Simulation summary

Task: estimate the HSE06-D3(BJ)//r2SCAN+rVV10 result for the reaction O-[C4H12NSi]* + Mo(NtBu)2(NMe2)2 → O-Mo(NtBu)2(NMe2)* + [C4H12NSi]NMe2 (Mo(NtBu)2(NMe2)2 = bis(tert-butylimido)bis(dimethylamido)molybdenum) at a full inhibitor layer of bis(dimethylamino)dimethylsilane (bound by SiMe2(NMe2)2 + H* → SiC4H12N* + C2H7N; 1.8 per nm²) on a-Al2O3 slab with 7.2 surface OH per nm² (slab cell with a surface area of 1.11 nm²) (remark: not checked against measurements; one patch of a glass that a learned potential made; the slab has a lower form).
Answer: energy change of reaction from isolated reactants to adsorbed products 2.94 eV

Q: What does rev-vdW-DF2 give for the reaction SiI* + H* → HI* + Si* on Si-terminated ZrSi2(021) (axes c < a < b) (remark: not checked against measurements)?
A: The reaction energy for separately adsorbed reactants and products is 1.42 eV.

Task: estimate the optB88-vdW//rev-vdW-DF2 result for the reaction RhO(Cp)* → RhO* + (Cp)* on Rh(211) (remark: this method puts whole depositions too far uphill; a bond is so stretched that an adsorbate may be little more than its pieces).
Answer: reaction energy for separately adsorbed reactants and products -0.10 eV

Q: What does RPBE//rev-vdW-DF2 give for the reaction CH3CH2CH2* → CH3CHCH2* + H* on Si-terminated tetragonal MoSi2(112) (remark: not checked against measurements)?
A: The reaction energy for separately adsorbed reactants and products is 0.40 eV.

Q: What does r2SCAN+rVV10 give for the reaction Ru(tmm)(CO)3 → Ru(tmm)(CO)2* + CO* (Ru(tmm)(CO)3 = tricarbonyl(trimethylenemethane)ruthenium) at a full inhibitor layer of trimethylamine (bound by NMe3 → C3H8N* + ½ H2; 3.2 per nm²), less one molecule per cell, on Ru(0001) (clean surface) (slab cell with a surface area of 1.57 nm²) (remark: not checked against measurements; the inhibitors move aside, over an unknown barrier)?
A: The energy change of reaction from isolated reactants to adsorbed products is -3.02 eV.

Task: estimate the HSE06-D3(BJ)//r2SCAN+rVV10 result for the etch step (*Si)2SiCl2 + F2(g) → (*Si)SiCl2F + *SiF (F2 breaking the Si-Si back bond; once the site has reacted with 1 Cl2) on mono-Cl-terminated Si(111), one Cl per top-layer Si (A = 1.15 nm² per surface cell) (remark: not checked against measurements; an adsorbed atom starts beneath the surface; includes the strain of a crowded layer; other bonds change too).
Answer: product energy with respect to the separated reactants -7.16 eV

Q: What does rev-vdW-DF2 give for the dissociation of adsorbed NH into adsorbed H and N on W(110) (remark: not checked against measurements)?
A: The reaction energy for separately adsorbed reactants and products is -0.22 eV.

Q: What does RPBE//rev-vdW-DF2 give for the reaction Cu(hfac)2* → Cu(CF3C(O)CC(CF3)O)(hfac)* + H* on Cu(111) (hfac: hexafluoroacetylacetonate) (remark: this method puts whole depositions too far uphill)?
A: The reaction energy for separately adsorbed reactants and products is 0.94 eV.

Task: estimate the optB88-vdW//rev-vdW-DF2 result for the reaction CH* → C* + H* on Mo(110) precovered with 10.7 O per nm² (1.12 nm² cell) (remark: not checked against measurements; the layer rearranges into a lower form than its reference; the layer has a lower arrangement that the search missed).
Answer: reaction energy for separately adsorbed reactants and products 0.01 eV

Task: estimate the RPBE//rev-vdW-DF2 result for the decomposition of adsorbed Al(acac)Cl into adsorbed AlCl and adsorbed acetylacetonate on NiAl(110) with Al/Ni termination (acac: acetylacetonate) (remark: this method puts whole depositions too far uphill).
Answer: reaction energy for separately adsorbed reactants and products 1.00 eV

Task: estimate the HSE06-D3(BJ)//r2SCAN+rVV10 result for the reaction O-H* + MoCl5 → O-MoCl4* + HCl at a full inhibitor layer of aniline (bound by aniline + OH* → C6H6N* + H2O; 2.3 per nm²) on hydroxylated monoclinic ZrO2 (-111) surface with a bridging OH density of 4.5 nm⁻² (slab cell with a surface area of 1.33 nm²) (remark: not checked against measurements; the separated products may be too high).
Answer: E(separated products) − E(separated reactants) -1.58 eV

Q: What does RPBE//r2SCAN+rVV10 give for the reaction Si (second layer) + Ge (top layer) → Si (top layer) + Ge (second layer) (direct exchange between the top two layers; the two bonded atoms swap places directly, with no adatom or vacancy to help) on clean Ge-terminated Si(001)-(2×1) (lateral cell area of 2.36 nm²) (remark: not checked against measurements)?
A: The reaction energy is 0.39 eV and the ΔE_rxn, product at the best site found is 0.21 eV.

Task: estimate the r2SCAN+rVV10 result for the reaction GeH4(g) → GeH3* + H* (dissociative adsorption; GeH3 goes to the Al rest atom and H to the Al adatom) at an adatom and the nearest rest atom (bare Al and bare Al) on 2×2 Al adatom structure of clean AlN(0001) (lateral cell area of 1.00 nm²) (remark: not checked against measurements; one fragment hasn't reached its own site; other bonds change too; the product isn't quite the equation's).
Answer: E_rxn (product vs. separated reactants) -1.71 eV

Q: What does optB88-vdW//rev-vdW-DF2 give for CH3CH(ads) → CH3(ads) + CH(ads) on Si-terminated t-WSi2(112) (remark: not checked against measurements; the surface itself rearranges)?
A: The reaction energy for separately adsorbed reactants and products is -0.81 eV.

Q: What does r2SCAN+rVV10 give for the reaction O-H* + BuCCH → O-(BuCCH·H)* (BuCCH = 1-hexyne) on a-SiO2 slab with 4.1 surface OH per nm² (slab cell with a surface area of 1.45 nm²) (remark: not checked against measurements; one patch of a glass that a learned potential made; the slab has a lower form)?
A: The energy of the adsorbed products relative to the separated reactants, with surface annealing is -1.70 eV.

Task: estimate the RPBE//rev-vdW-DF2 result for the decomposition of surface-bound CH3N to surface-bound CH3 and nitrogen adatom on Co(0001) (remark: not checked against measurements).
Answer: reaction energy for separately adsorbed reactants and products 0.40 eV

Task: estimate the rev-vdW-DF2 result for *Al(C2H5)2Cl → *Al(C2H5)2 + *Cl on theta-CuAl2(001) (Al-terminated) (remark: this method puts whole depositions too far uphill).
Answer: reaction energy for separately adsorbed reactants and products 0.31 eV

Task: estimate the optB88-vdW//rev-vdW-DF2 result for the reaction star-C4* → CCC* + C* on Si-terminated MnP-type RhSi(011) (axes b < a < c) (star-C4: three bare carbon atoms around a fourth) (remark: not checked against measurements).
Answer: reaction energy for separately adsorbed reactants and products -0.40 eV

Task: estimate the r2SCAN+rVV10//rev-vdW-DF2 result for the reaction Al(C2H5)2* + RuCl2(CO)3* → Al(C2H5)2Cl* + RuCl(CO)3* on Al-terminated RuAl(100) (remark: this method puts whole depositions too far uphill).
Answer: reaction energy for separately adsorbed reactants and products -1.38 eV

Q: What does optB88-vdW//rev-vdW-DF2 give for Al(N(CH3)2)F2* → AlF2* + N(CH3)2* on IrAl(110) (mixed Al/Ir termination) (remark: this method puts whole depositions too far uphill)?
A: The reaction energy for separately adsorbed reactants and products is 0.50 eV.

Q: What does rev-vdW-DF2 give for the elementary step Ti(CH3CH(CH3)O)(NH)* → Ti(NH)* + CH3CH(CH3)O* over N–Ti-terminated TiN(100) (remark: this method puts whole depositions too far uphill)?
A: The reaction energy for separately adsorbed reactants and products is 1.61 eV.

Task: estimate the HSE06-D3(BJ)//r2SCAN+rVV10 result for the reaction EtSH → SEt* + H* (by S-H scission, opening one of the surface's Si-N bonds; EtSH = ethanethiol) on amorphous Si3N4 with 4.3 NH2 and 4.3 NH per nm² (1.16 nm² cell) (remark: not checked against measurements; its edge-sharing tetrahedra may be unusually reactive; one patch of a glass that a learned potential made; the slab has a lower form).
Answer: energy change of reaction from isolated reactants to adsorbed products -0.62 eV

Task: estimate the r2SCAN+rVV10 result for the reaction Si-N + H2O → Si-OH + H-N of one molecule with one Si-N bond in glassy Si2N2O (attack at the Si of one SiN4 unit, 1.75 Å bond taken as typical, leaving N shared by 3 Si at 90° and 151° to this bond) (remark: this method missed its lab check on reaction energies; a learned potential made the glass).
Answer: ΔE_rxn (vs. free molecule + empty glass, negative = favourable) 0.77 eV

Q: What does rev-vdW-DF2 give for the reaction SiHN(C(CH3)(NCH3))(CH3)* → SiN(C(CH3)(NCH3))(CH3)* + H* on Sc/Si-terminated ScSi(010) (axes c < a < b) (remark: not checked against measurements; the program warned about an electronic state)?
A: The reaction energy for separately adsorbed reactants and products is -0.18 eV.

Task: estimate the RPBE//rev-vdW-DF2 result for the surface reaction Mo(N(CH3)2)(NH2)(ads) → Mo(NH2)(ads) + N(CH3)2(ads) on Mo/N-terminated β-Mo2N(001) (remark: this method puts whole depositions too far uphill).
Answer: reaction energy for separately adsorbed reactants and products 1.11 eV

Q: What does PBE0-D3(BJ) on r2SCAN+rVV10 geometries give for the reaction Si-C + HF → Si-F + H-C of one molecule with one Si-C bond in amorphous SiOCN (hydrogen content 11 at.%, cell composition Si40O40N18C10H14) (lowest of all such bonds tested) (remark: the same calculation in r2SCAN+rVV10 missed its lab check on reaction energies; the glass is a bond-switching model)?
A: The ΔE_rxn (vs. free molecule + empty glass, negative = favourable) is -3.56 eV.

Task: estimate the r2SCAN+rVV10 result for the reaction [C6H6N]* + MoO2Cl2 → Cl* + [C6H6N]MoO2Cl at a full inhibitor layer of aniline (bound by aniline + OH* → C6H6N* + H2O; 4.2 per nm²), less one molecule per cell, on a-HfO2 slab with 6.7 surface OH per nm² (slab cell with a surface area of 1.19 nm²) (remark: not checked against measurements; one patch of a glass that a learned potential made).
Answer: E(separated products) − E(separated reactants) -0.25 eV

Task: estimate the RPBE//rev-vdW-DF2 result for conversion of the ring species cyclo[C(CH2CH3)CH2CH2CH2CH]* to cyclo[C(CH2CH3)CH2CH2CHCH]* with release of H* onto Ir(211) (remark: not checked against measurements).
Answer: reaction energy for separately adsorbed reactants and products -0.59 eV

Task: estimate the r2SCAN+rVV10//rev-vdW-DF2 result for the elementary step PF3* → PF2* + F* on the Ni-terminated (100) surface of δ-Ni2Si (axes b < a < c) (remark: not checked against measurements).
Answer: reaction energy for separately adsorbed reactants and products -0.04 eV

Task: estimate the RPBE//rev-vdW-DF2 result for Br atom transfer from adsorbed Al(CH3)2Br to the Al-terminated Al3Ta(110) surface, leaving Al(CH3)2* (remark: this method puts whole depositions too far uphill).
Answer: reaction energy for separately adsorbed reactants and products 0.23 eV

Q: What does optB88-vdW//rev-vdW-DF2 give for the reaction Ni(dmap)2* + O* → Ni(CH3N(CH2)CH2CH(CH3)O)(dmap)* + OH* on Ni(111) (dmap: 1-dimethylamino-2-propoxide) (remark: this method puts whole depositions too far uphill)?
A: The reaction energy for separately adsorbed reactants and products is -0.02 eV.

Q: What does r2SCAN+rVV10//rev-vdW-DF2 give for the formation of Al(CH3CH(CH2)CH3)3Br* and TiBr3* from Al(CH3CH(CH2)CH3)3* and TiBr4* on the Al termination of Al3Ti(110) (remark: this method puts whole depositions too far uphill; may include the slab's own magnetism; the program warned about an electronic state)?
A: The reaction energy for separately adsorbed reactants and products is 0.18 eV.